compound & symmetry & system & functional & remark & result & measured \\
\hline
rhombohedral Ga$_4$BAs$_5$ & R3m, No. 160 & neutral Ga vacancy (site 1 of 4), 40-atom supercell, elemental reference states & HSE06 & doubtful: it includes the strain energy of another functional's geometry & formation energy 3.52 eV & - \\
BaPd5 & P6/mmm & Cu substituting for Pd (8-fold site), 1 in 30 & r2SCAN & - & substitutional energy 0.13 eV & - \\
monoclinic Ni$_3$CuSn$_3$(010) surface & Cm, No. 8 & slab thickness = 10.1 Å & r2SCAN+rVV10 & - & E$_{vac}$ − E$_F$ 4.64 eV & - \\
monoclinic Na$_2$CdSnO$_4$ & P2/m, No. 10 & neutral Sn antisite on the Cd site, 32-atom supercell, elemental reference states & PBEsol & - & formation energy 0.65 eV & - \\
tetragonal Ba$_2$Y$_2$Ge$_2$O & I4/mmm, No. 139 & substitutional P impurity at the O site, 1 of 5 replaced & SevenNet-l3i5+D3(BJ) (machine-learned potential) & - & substitutional energy 4.09 eV & - \\
monoclinic K$_2$H$_2$VOF$_5$ & C2/c, No. 15 & neutral O vacancy, 44 atoms per supercell & r2SCAN & - & calculated ε(lowest unoccupied) − ε(highest occupied) 0.734 eV & - \\
orthorhombic magnesium orthovanadate (Mg$_3$V$_2$O$_8$) & Cmce, No. 64 & substitutional Br impurity at the O site (site 1 of 3), 1 of 16 replaced & PBE0 & doubtful & calculated widest DOS gap near the Fermi level E$_F$ 3.683 eV & undoped Mg3V2O8 (Cmce): optical gap 3.85 eV (fundamental absorption boundary, optical absorption) \\
BaScO3 & Pm-3m & Bi substituting for Sc, 1 in 8 & HSE06 & - & density of states within about 0.4 eV of the Fermi energy 0.640 states/eV per atom & - \\
V3WCr & C2/m & (001) surface, 5.8 Å film & r2SCAN+rVV10 & doubtful: it includes the strain energy of another functional's geometry & surface energy per unit area 3.50 J m-2 & - \\
orthorhombic ordered Ge$_{0.1875}$Si$_{0.8125}$ & Pmm2, No. 25 & neutral Si vacancy (site 9 of 9), 32-atom cell, Ge-rich growth conditions & MACE-MPA-0 (machine-learned potential) & - & formation energy 2.30 eV & - \\
tetragonal Nb$_6$VPd(100) surface & I4/mmm, No. 139 & slab thickness = 6.9 Å & r2SCAN & - & density of states within about 0.2 eV of the Fermi energy 1.169 states/eV per atom & - \\
MgLa2Pt3Zn4 & P-4m2 & - & r2SCAN+SOC & - & density of states within about 0.4 eV of the Fermi energy 0.495 states/eV per atom & - \\